crystal  symmetry  system  method  QE (λ = 405 nm) [%]  saturation photocurrent per unit area [A/cm²]
Zn<sub>3</sub>CdSe<sub>2</sub>S<sub>2</sub>  P-4m2, tetragonal  wavelength: 405, thickness: 500, diameter: 20, bias: 1.2, gap: HSE06, bands: semilocal  a photodiode's simulation (drift-diffusion, with HSE06's gap and AMSET on r2SCAN's bands)  97  7172.7
InZn<sub>2</sub>AgS<sub>4</sub>  I-4, tetragonal  wavelength: 405, thickness: 500, diameter: 20, bias: 1.2, gap: HSE06, bands: semilocal  a photodiode's simulation (drift-diffusion, with HSE06's gap and AMSET on r2SCAN's bands)  97  6286.0